Simulation summary

[r2SCAN] CrNb4S8 (P6_3/mmc): average on-site harmonic force constant for chromium = 163 N/m, average on-site harmonic force constant for niobium = 298 N/m, average on-site harmonic force constant for sulfur = 183 N/m
[r2SCAN] Sc3GaO6 (Cmc2_1), at 600 K: a-axis lattice thermal conductivity of a single 100 nm grain = 2.6 W m-1 K-1, lattice contribution to the thermal conductivity along b within one grain of size 100 nm = 2.0 W m-1 K-1, c-axis κph within one 100 nm crystallite = 2.8 W m-1 K-1
[r²SCAN+rVV10] Sr4P2Se (Fd-3m), at 600 K: frequency ω at which the normalized cumulative κL of 100 nm grains reaches 50% = 47 cm^-1, frequency ω at which the normalized cumulative κL of 100 nm grains reaches 90% = 111 cm^-1
[r2SCAN] YCuSc4S8 (R3m): effective e33 along the optimum direction = 0.10 C/m2, largest longitudinal piezoelectric modulus d = 1.8 pC/N, maximum shear piezoelectric charge constant = 4.1 pC/N, magnitude of the piezoelectric charge constant under hydrostatic pressure = 0.0 pC/N, effective g33 along the optimum direction = 13.7 mV m/N, largest squared thickness coupling factor = 0.1 %
[r2SCAN] Ca4Sb2S (I-42d): Kurtz–Perry effective second-harmonic generation coefficient dKP = 2.78 pm/V, max. d_SHG (all polarizations parallel) = 3.80 pm/V, Miller δ = 0.008 pm/V
[r2SCAN] Li4Sr3Si2N6 (C2/m), at 600 K: 50% thermal conductivity accumulation frequency = 86 cm^-1, 90% thermal conductivity accumulation frequency = 539 cm^-1
[r2SCAN] Y3BiO6 (R-3): Fröhlich α (electrons) = 6.66, Fröhlich α (holes) = 5.43, stabilisation energy of the hole polaron = 314 meV, ⟨ħω_LO⟩ = 54 meV
[r2SCAN] ZrTa(PO4)3 (R3c): rms vibrational amplitude of zirconium along a single axis at T = 298 K = 0.069 Å, rms vibrational amplitude of tantalum along a single axis at T = 298 K = 0.063 Å, rms vibrational amplitude of phosphorus along a single axis at T = 298 K = 0.075 Å, rms vibrational amplitude of oxygen along a single axis at T = 298 K = 0.121 Å
[HSE06+SOC] ordered CdSe0.25S0.75 (R3m), mobile electrons: Seebeck coefficient (1e+18 cm⁻³ doping, 900 K) = -404 uV/K, Seebeck coefficient (1e+19 cm⁻³ doping, 900 K) = -215 uV/K, Seebeck coefficient (1e+20 cm⁻³ doping, 900 K) = -77 uV/K
[r²SCAN+rVV10] KAlSiS4 (I-4): specific heat at constant volume at 298 K = 0.668 kJ/(kg K)
[r²SCAN+U] ZnFeAlO4 (Imma): shortest Al–O distance = 1.91 Å, shortest Zn–O distance = 1.96 Å, shortest Fe–O distance = 2.01 Å
[r²SCAN and r²SCAN+rVV10] BiAs3Se6 (P2_1/m): highest infrared-active longitudinal optical mode frequency = 259 cm^-1